Computed values

Formula, Symmetry, System, Method, Remark, Result
V3Cu intermetallic, Cmmm, -, DFT-LDA, -, density of states within about 0.2 eV of the Fermi level 0.881 states/eV per atom; mean Fermi velocity 3.346 10⁵ m/s
BCu2GaS4, I-4, "ε_[100] = +3%, uniaxial", LC-ωPBE, without LO-TO splitting, highest zone-center phonon frequency 702 cm-1